Calculated properties

Crystal, Case, Functional, Remark, Result
amorphous Ta2O5 with 4.7 OH per nm², "reaction O-H* + HfCp(NMe2)3 → O-Hf(C5H5)(NMe2)2* + HNMe2 (HfCp(NMe2)3 = (cyclopentadienyl)tris(dimethylamido)hafnium), 1.27 nm² cell, gas at 10 Pa", transition-state theory on r2SCAN+rVV10, this method missed its lab check on sticking probabilities; an upper limit; no saddle was found; one patch of a glass that a learned potential made; the slab has a lower form, "log10 of the net rate per site in s⁻¹, ignoring competing reactions (150 °C) 4.1; log10 of the net rate per site in s⁻¹, ignoring competing reactions (250 °C) 4.1; log10 of the net rate per site in s⁻¹, ignoring competing reactions (350 °C) 4.0; log10 of the net rate per site in s⁻¹, ignoring competing reactions (450 °C) 4.0"
NbH(CH3)2Cl2···AlH2(CH3) product complex formed by gas-phase ligand exchange between Nb(CH3)3Cl2 and AlH3, singlet, r2SCAN-D4//ωB97X-D3(BJ), not checked against measurements, enthalpy at 298 K relative to the separated reactants -131.7 kJ/mol
"SiO2 (amorphous, 4.1 surface OH per nm²)", "Ti atom (bonded to 4 F, and to 2 O of the surface) of intact adsorbed TiF4, coverage 0.69 per nm²", HSE06 ΔSCF on r2SCAN+rVV10 geometries, "its lab check passed, but had no case like this; one small patch, and a learned potential made the glass; the surface is metastable, as it has a lower form; its calibration, in a metal, may not carry over; less sure, as electrons probably drifted into a level that the hole pulls down; less sure for a transition metal in a compound", "core-level Ti 2p3/2 binding energy (from the vacuum level of the adsorbate-free surface, calibrated to one measured line) 465.86 eV"
"atomic F adsorbed on 4H-SiC(0001), with one H on each top Si atom", coverage 1.02 per nm², HSE06-D3//r2SCAN+rVV10, "not checked against measurements; at best metastable, as a reacted form is lower in r2SCAN+rVV10; a bond of the surface opens", adsorption energy (negative if bound) -1.83 eV; adsorption energy (against half a free F2 molecule) -1.06 eV
isolated system of one neutral nitrogen atom and one neutral potassium atom, "lowest electronic state found, spin-unrestricted", scalar-relativistic PBE0, unlike r2SCAN's, net number of unpaired spins (0.2 Å apart) 0.00; net number of unpaired spins (0.25 Å apart) 0.00; net number of unpaired spins (0.3 Å apart) 0.00
SrHfO3 in its perovskite form, "(111) film at +2% biaxial strain, space group P21/c, pseudocubic axes a ≤ b ≤ c, single domain at 0 K and fixed strain", LDA, not checked against measurements, mean static permittivity 31.1; static permittivity normal to the film 27.7; static permittivity along a 29.8; static permittivity along b 29.8; static permittivity along c 33.8
N dangling bond (backed by two Si) near the interface of nitrided SiO2 on Si0.75Ge0.25(110) strained to Si, "0.3 Å into the amorphous SiO2 from interface 2, total charge +1, reaction: N-H + H in a bond of the channel → bare N + H2", HSE06 + transition-state theory with a kT/h prefactor, "one path at one site in one model; the atom ends bonded to another, not bare; a route with other bond changes is lower; not checked against measurements", log10 of the zero-point-corrected reverse rate per second (at 125 °C) -10.0; log10 of the zero-point-corrected reverse rate per second (at 400 °C) -0.4
"indium zinc oxide (amorphous, 1 In per 1 Zn)", "O atom (bonded to 4 Zn; 3.46 Å from the defect) at an O vacancy (charge 0; the missing O was bonded to 3 In and 1 Zn; nearest metals Zn at 1.8 Å, In at 2.0 Å, In at 2.5 Å, In at 2.7 Å and Zn at 2.8 Å)", r2SCAN, such values missed their lab check; a learned potential made the glass, quadrupole coupling C_Q of ¹⁷O 2.66 MHz; field-gradient asymmetry η 0.85